Calculated properties

[DFT (r2SCAN)] rhombohedral Y5Hf3N8 (space group R-3m, rhombohedral): minimum hafnium–nitrogen bond distance d_min = 2.28 Å, minimum yttrium–nitrogen bond distance d_min = 2.37 Å